Computed values

According to r²SCAN, Sc2Nb2AlC2Cl [P63/mmc] (face: (0 0 1)) has a {0001} Wulff area fraction of 67 %.
At the r²SCAN level, Li2B3C3 [P63/mcm] (face: (0 0 1)) shows a {0001} Wulff area fraction of 41 %.
At the r²SCAN level, NbS [P-6m2] (face: (0 0 1)) (remark: with most of the surface rearranged) shows a {0001} Wulff area fraction of 14 %.
At the r²SCAN+rVV10 level, Dy₂CF₂ [R3̄m] shows a {0001} Wulff area fraction of 77 %.